Simulation summary

We ran r2SCAN on Rb$_2$SiH$_6$ (Fm$\bar{3}$m, No. 225) and found that its compression modulus is 19 GPa. We ran SevenNet-0 (machine-learned potential) on Ag$_2$CuAsO$_4$ (P1, No. 1) and found that its formation energy per atom is -0.7 eV/atom.